Simulation summary

clean (100) surface of TiN, surface Ti atom (bonded to 5 N, and to F of the adsorbate; 0.1 Å below the adsorbate-free surface's top heavy atom; one of 2 alike) beside intact adsorbed CF3COOH, at a coverage of 0.86/nm² by r2SCAN ΔSCF on r2SCAN+rVV10 geometries (remark: its lab check passed, but had no case like this; its calibration, in a metal, may not carry over; at best metastable, as a reacted form is lower) -> BE(Ti 2p3/2) relative to the Fermi edge with single-line experimental calibration 454.72 eV
clean C54 TiSi$_{2}$(001) surface, surface Ti atom (bonded to 8 Si, and to F of the adsorbate; 0.1 Å above the adsorbate-free surface's top heavy atom; one of 2 alike) beside reacted F2 (split into 2 × F (on Ti)), at a coverage of 0.64/nm² by PBEsol ΔSCF on r2SCAN+rVV10 geometries (remark: its lab check passed, but had no case like this; the thin slab distorts; the surface is metastable, as it has a lower form; its calibration, in a metal, may not carry over; other products may be lower) -> BE(Ti 2p3/2) relative to the Fermi edge with single-line experimental calibration 454.45 eV